We ran evGW0@PBEsol on BeCuAgGeS4 (I-4) and found that its theoretical E_gap is 1.6 eV.
When PbSn (R-3m) (-3% [1-100] uniaxial strain, lateral dimensions fixed) is calculated with DFT-r2SCAN, the theoretical E_gap is 0.0 eV.